- In4N2PSb (space group Amm2), Sn substituting for Sb, 1 in 4: vdW-DF2 (remark: doubtful: it includes the strain energy of another functional's geometry) energy of substitution 0.10 eV